Computed values

1. wurtzite aluminum nitride [P63mc, hexagonal], substitutional Ti impurity at the Al site neighboring a substitutional Ge impurity at the Al site, charge state -2: DFT-r2SCAN (remark: such values missed their lab check) initial-state N 1s core-level shift ΔE_B with respect to the perfect crystal for the atom at 2.0 Å from the defect centre -2.13 eV, initial-state N 1s core-level shift ΔE_B with respect to the perfect crystal for the atom at 2.2 Å from the defect centre -0.91 eV, average change in nitrogen 1s binding energy from its perfect-crystal value for 2 atoms 2.6 Å from the defect center (initial-state approximation) -1.21 eV, average change in nitrogen 1s binding energy from its perfect-crystal value for 2 atoms 3.0 Å from the defect center (initial-state approximation) -0.73 eV, initial-state N 1s core-level shift ΔE_B with respect to the perfect crystal for the atom at 3.5 Å from the defect centre -1.68 eV, average change in nitrogen 1s binding energy from its perfect-crystal value for 2 atoms 4.2 Å from the defect center (initial-state approximation) -1.33 eV
2. one Ta atom on free-standing monolayer 1H-MoS2 with one S vacancy in the upper face, at 4% biaxial tension: rev-vdW-DF2 on r²SCAN+rVV10 geometries (remark: not checked against measurements; from below, a trap on the path costs more to leave; leaving the opening costs more) penetration barrier from above, relative to the landing site 2.32 eV, bottom-to-top penetration barrier (E_b) from the as-landed adsorbed state 0.39 eV
3. Zn replacing Hf near the interface of an amorphous HfO2 layer on amorphous InGaZnO4, at a depth of 2.6 Å in amorphous HfO2 from interface 2, 6-fold coordinated by O: HISS (remark: one site in one model; a metastable level in HSE06; includes a wider rearrangement of the stack; the same calculation in HSE06 missed its lab check) (0/-1) charge transition level above the VBM of amorphous InGaZnO4 2.52 eV
4. SiMe2(NMe2)2 adsorbed on θ-TaN(0001), with a full layer of NH in the places of the next N, not dissociated, surface concentration 1.12E14 cm-2: r²SCAN+rVV10 (remark: not checked against measurements; an idealized termination) energy of adsorption, negative when adsorption is favorable -0.66 eV
5. reaction Ni(dmap)2* → Ni(CH3N(CH3)CH2C(CH3)O)(dmap)* + H* on Al/Ni-terminated NiAl(110) precovered with 4.9 Al(CH3) per nm², 1.64 nm² cell, dmap: 1-dimethylamino-2-propoxide: optB88-vdW//rev-vdW-DF2 (remark: the same calculation in rev-vdW-DF2 missed its lab check on clean surfaces' barriers; the barrier may be too high, as the path starts above the reactants' lowest state; any barrier to entering the layer is left out) transition-state energy relative to the gas-phase reactant -0.18 eV
6. amorphous SiO2 with 4.1 OH per nm², C atom (in C2H7O3Si; bonded to 3 H and O; one of 2 alike) of the adsorbed product of the step O-Si(OMe)3* + H2O → O-Si(OH)(OMe)2* + MeOH (earlier: Si(OMe)4 binds at O-H and loses OMe as MeOH), coverage 0.69 per nm²: r²SCAN ΔSCF on r²SCAN+rVV10 geometries (remark: not checked against measurements; one small patch, and a learned potential made the glass; the surface is metastable, as it has a lower form; the product may have lower forms) core-level C 1s binding-energy shift (relative to C bonded to 3 H and O in gaseous Si(OMe)4) -0.08 eV, initial-state part of the C 1s shift (relative to C bonded to 3 H and O in gaseous Si(OMe)4) 0.34 eV, final-state (screening) part of the C 1s shift (relative to C bonded to 3 H and O in gaseous Si(OMe)4) -0.42 eV
7. 0.25 ML O(hcp)-(2×2)/Ru(0001) + 15.9 F(ads) per nm², reaction HF(g) → F(surface) + 1/2 H2(g), 1.01 nm² slab cell: r²SCAN+rVV10 (remark: this method missed its lab check; a rebuilt layer, which a real surface needn't reach) ΔE_r averaged over coverage from 0 to this value 0.16 eV
8. wurtzite beryllium oxide [P63mc, hexagonal], interstitial Au atom: r²SCAN with HSE06 band edges (remark: a lower state may be missing; spin-orbit coupling matters here, and is left out; less sure for a partly filled d or f shell; the carriers may be the host's own; the host's gap may be too narrow; the guest may have taken a host atom's site) (−/+) level relative to the valence band maximum 5.95 eV, (−/+) level's depth below the conduction band minimum 3.62 eV
9. amorphous In-Ga oxide (In:Ga = 2:1), O atom (bonded to 4 In; 3.29 Å from the defect) at an O vacancy (charge +2; the missing O was bonded to 1 In and 2 Ga; nearest metals Ga at 2.1 Å, Ga at 2.2 Å, In at 2.3 Å, Ga at 3.2 Å and In at 3.5 Å): HSE06 on r²SCAN geometries (remark: such values missed their lab check; a learned potential made the glass) ¹⁷O QCC (C_Q) 1.92 MHz
10. 4H-silicon carbide, substitutional Mg impurity at the Si site neighboring a substitutional B impurity at the C site, 4H polytype, charge -2, spin 1/2, on the quasi-cubic site of C and the quasi-cubic site of Si, about C3v symmetry, nucleus: Si with 4 C at 1.89 to 1.91 Å, 2.89 Å from the atom with the most spin: DD-PBE0 on HSE06 geometries (remark: the isotropic part lacks core polarization) Fermi-contact hyperfine coupling a for silicon-29 -21.1 MHz, anisotropic part b of the silicon-29 hyperfine interaction (where A∥ = a + 2b) -0.26 MHz
11. the reaction Ir(EtCp)(cod)* + O* → Ir(cyclo[C(CHCH3)CHCHCHCH])(cod)* + OH* on Ir(211), cod: 1,5-cyclooctadiene: harmonic transition-state theory on RPBE//rev-vdW-DF2 (remark: an adsorbate's ring lies on the surface, and has nearly left its metal; a lower path, on which other bonds change too, may exist; the barrier may be far too high, as the path may not begin at the reactant's lowest pose) log10 of the forward reaction rate per site in s⁻¹ at unit coverages and 200 °C -2.4, log10 of the forward reaction rate per site in s⁻¹ at unit coverages and 300 °C 0.4, log10 of the forward reaction rate per site in s⁻¹ at unit coverages and 400 °C 2.4, log10 of the reverse rate constant in s⁻¹ at 300 °C, per site at unit coverages -10.3
12. Cu at the Rh(111)/bilayer graphene coincidence interface, one solute atom per 0.81 nm², matched at 13:16 surface cells, rotated by 13.9°, graphene strained by -1.6% and -1.6%: r²SCAN+rVV10 (remark: the same calculation in r2SCAN missed its lab check; an idealized interface, with no sites tried inside the graphene; the host has moments that may be an artifact) free-surface minus interface segregation energy per solute atom (Rice-Wang, negative = embrittling), with the solute on the Rh fracture surface 0.00 eV, work of separation with solute minus that without, per area (solute on the Rh side of the fracture) 0.00 J m-2
13. Al7BN8 [Cm], Ni on Al's site, an ordered alloy, on the 4b site with 4 N neighbours at a mean 1.90 Å: DFT-HSE06 (remark: less sure for a partly filled d or f shell; the host's gap may be too narrow; this method missed its lab check) (0/2+) level relative to the valence band maximum 1.03 eV, (0/2+) level's depth below the conduction band minimum 4.01 eV, acceptor ionization energy (−/0) 1.84 eV, (−/0) level's depth below the conduction band minimum 3.21 eV, (2−/−) level relative to the valence band maximum 3.98 eV, (2−/−) level's depth below the conduction band minimum 1.07 eV
14. a-Al2O3 with OH (reconstructed), recoil ejection of H from the surface, outermost H coordinated to 1 O of the surface, one run after a 6.896 eV kick straight out along the normal, lateral cell area 1.11 nm², 0 K: r²SCAN molecular dynamics (remark: a learned potential made the glass) highest force resisting the escape of H from the surface 5.35 eV/Å, outward z-displacement of H at max. force 0.79 Å, emission angle with respect to the normal at the moment the hydrogen escapes the surface 68 °, parallel kinetic energy E_∥ of H on clearing the surface 1.02 eV, kinetic energy of the substrate when H clears the surface 0.15 eV, maximum atomic displacement in the slab as the H atom clears the surface 0.23 Å
15. HfO2(001) (monoclinic, clean surface), Cl atom (in Cl4Si2; bonded to Si; one of 4 alike) of reacted Si2Cl6 (split into Cl4Si2 (on O) and 2 × Cl (on Hf)), coverage 0.95 × 10¹⁴ cm⁻²: r²SCAN ΔSCF on r²SCAN+rVV10 geometries (remark: its lab check passed, but had no case like this; the surface is metastable, as it has a lower form; other products may be lower) E_B(Cl 2p3/2) (adsorbate-free surface E_vac = 0, calibrated to one experimental line) 204.59 eV
16. reaction SiH3Cl* → SiH3* + Cl* on Si-terminated tetragonal MoSi2(112) precovered with 3.6 (Cp) per nm², slab cell with a surface area of 1.65 nm²: RPBE//rev-vdW-DF2 (remark: the barrier may be too high, as the path starts above the reactants' lowest state; the layer rearranges into a higher form than its reference, and a lower one may exist; the search may have missed a lower arrangement of the layer; the clean surface's cell may differ in width) transition-state energy relative to that on the clean surface, both referenced to the gas phase 1.44 eV
17. ZrC (zirconium carbide) [Fm-3m, cubic], (111) cleavage, cleavage between adjacent Zr and C planes spaced 1.36 Å apart: DFT-r2SCAN (remark: r2SCAN probably overstates the clean faces' magnetism) max. atomic magnetic moment (rigid opening displacement δ = 1.9 Å) 0.80 μB, max. atomic magnetic moment (rigid opening displacement δ = 3.6 Å) 0.95 μB, maximum local magnetic moment at large rigid separation 0.97 μB
18. fluorinated ZnO(10-10) (wurtzite, rearranged, with F) following O → 2 F substitution at 1.5 sites/nm², reaction O(surface) + 2 HF(g) → 2 F(surface) + H2O(g), 1.34 nm² slab cell: HSE06//r²SCAN+rVV10 (remark: not checked against measurements; a rebuilt layer, which a real surface needn't reach) ΔE_r averaged over coverage from 0 to this value -0.28 eV, average reaction energy from 0.7 per nm² to this coverage 0.09 eV
19. ordered Hf0.5Zr0.5O2 [Pc, monoclinic], substitutional N impurity at the O site, O position, neighbour shell 2 Hf + 2 Zr averaging 2.19 Å, spin moment 0 μB at q = +5, 1 μB at q = +4, metastable at q = +5: DD-r²SCAN (remark: it has rearranged away from the named sites; a lower electronic state was found; one charge is never the lowest (negative U); an unsure charge correction; a lower structure may be missing; such values missed their lab check) Franck–Condon relaxation energy in charge state +5 after a vertical transition from charge state +4 1.24 eV, Huang–Rhys S of the final charge state +5 after a vertical transition at the geometry of charge state +4 34, effective phonon energy at charge +5, +5/+4 configuration coordinate 31 meV, Franck–Condon relaxation energy in charge state +4 after a vertical transition from charge state +5 1.50 eV, Huang–Rhys S of the final charge state +4 after a vertical transition at the geometry of charge state +5 38, effective phonon energy at charge +4, +5/+4 configuration coordinate 35 meV
20. hexagonal gallium nitride, substitutional Zn impurity at the Ga site neighboring a substitutional O impurity at the N site, energetically preferred configuration in each charge state: DFT-r2SCAN (remark: not checked against measurements) lowest principal value of the force dipole tensor at defect charge q = 0 (positive when it dilates the crystal) 1.6 eV, intermediate principal elastic dipole component, charge 0 (sign convention: positive = expansive) 1.8 eV, P_1 in the 0 charge state (elastic dipole principal values ordered P_1 ≥ P_2 ≥ P_3, positive for dilatation of the crystal) 2.1 eV
21. amorphous Ga-Zn mixed oxide with a molar Ga-to-Zn ratio of 5:1, O atom (of a hydroxyl; neighbours Ga at 1.87 Å (which has 5 O), Ga at 1.94 Å (5 O); H at 0.994 Å; 0.99 Å from the defect) at interstitial H (charge +1; as a hydroxyl; nearest metals Ga at 2.4 Å, Ga at 2.4 Å, Ga at 2.6 Å, Zn at 2.7 Å and Zn at 3.1 Å), convolved with a 1 eV broadening function, energies calibrated on the observed peak of ZnO: r²SCAN with half a core hole (remark: not checked against measurements; a learned potential made the glass) O K-edge absorption cross section at the 1st of 2 peaks 0.80 Mb, O K-edge absorption cross section at the 2nd of 2 peaks 1.36 Mb
22. isolated Rh atom dissolved interstitially in an amorphous Si-rich SiN:H dielectric (H atomic fraction 13%), -1 charge state, Fermi level at the middle of the gap, averaged over supercells using the most stable site in each: r²SCAN+rVV10 on r²SCAN geometries (remark: not checked against measurements; the glass is a bond-switching model) E_sol (ref. bulk Rh) 0.21 eV, solution energy relative to a free Rh atom -5.58 eV
23. gaseous WCl6, name: tungsten hexachloride: binary-encounter-Bethe (BEB) theory on G0W0 levels//ωB97X-D3(BJ) (remark: not checked against measurements) total electron-impact ionization cross section at the peak 25.3 Å², energy of the electron-impact ionisation cross-section maximum 68 eV
24. β-gallium(III) oxide [C2/m, monoclinic], missing O atom neighboring a substitutional Ti impurity at the Ga site, Ga site: 6-fold O coordination, mean distance 2.00 Å, O site: 3-fold Ga coordination, mean distance 1.87 Å, net moment 0 μB (q = +1) and 1 μB (q = 0): HISS (remark: the pair isn't bound at some charges; the host also self-traps holes; such values missed their lab check) emission FWHM at 0 K for hole capture in charge state 0 0.55 eV